First-principles data

Within RPBE, F diffusion along the Σ3 (111)[1-10] symmetric tilt grain boundary in fcc Al (remark: the same calculation in r2SCAN missed its lab check) is found to have a vacancy-mediated migration barrier of substitutional F on Al sites along [1-10], as an F–vacancy pair of 0.85 eV, a vacancy-mediated migration barrier of substitutional F on Al sites along [11-2], as an F–vacancy pair of 0.85 eV, a migration activation energy Em of the F interstitial along [1-10] of 0.37 eV and a migration activation energy Em of the F interstitial along [11-2] of 0.37 eV.